H/Si(100)-(2×1) (two H per dimer, one on each atom), one impact of a neutral 50 eV Ar atom, at 55° polar incidence onto a 0 K slab, trajectory passing 1.74 Å from H 1.4 Å over the top and 0.54 Å from H 1.4 Å over the top, depths measured from the host's highest atom, positive downward, negative above
functional: r²SCAN molecular dynamics
remark: one trajectory, not a mean
depth of the projectile (at 0.8 fs): -4.20 Å
depth of the projectile (at 5 fs): -3.82 Å
depth of the projectile (at 9.2 fs): -3.45 Å
depth of the projectile (at 13.4 fs): -3.08 Å
depth of the projectile (at 17.6 fs): -2.72 Å
depth of the projectile (at 21.9 fs): -2.37 Å